DFT results

DFT-r2SCAN run on SrLa2Si2S2 in R-3m, (10-14) surface finished: surface energy = 0.67 J/m²
DFT-r2SCAN run on MoO2F2 in R3c finished: compression modulus = 7 GPa
DFT-HSE06 run on BiCuPbSe₂Te in #62 finished: calculated direct band gap = 0.83 eV, calculated band gap with SOC = 0.43 eV, ρ_calc = 7.77 g cm⁻³, energy relative to competing phases = 46 meV atom⁻¹
G0W0@r²SCAN, with spin-orbit coupling where it matters, at 300 K run on CdGeAs2 in Pna21, start: r²SCAN, carriers: holes finished: hole DOS effective mass (G0W0) = 0.31 m0